{"formula": "Nb8Ni3Ru", "sg": "C2/m, No. 12", "case": "-1% (001) biaxial strain", "xc": "HSE06", "calculated E_gap [eV]": 0.00}